{"formula": "Zn2TeS", "sg": "Pmc21", "xc": "OFR2", "remark": "doubtful: it includes the strain energy of another functional's geometry", "energy of mixing from ZnS and ZnTe in the P63mc structure [meV/atom]": 42.08}
{"formula": "Zn4TeS3", "sg": "P63mc, #186", "xc": "HSE06", "remark": "doubtful: it includes the strain energy of another functional's geometry", "energy of mixing from ZnS and ZnTe in the P63mc structure [meV/atom]": 38.07}